Computed values

We ran sX-LDA on InAl3P3Sb (P3m1) (remark: doubtful) and found that its electron effective mass m* is 0.33 m_0.
When Hf2Mo2C3N (Pmmm) is calculated with r2SCAN meta-GGA, the mean atomic volume is 11.4 Å³/atom.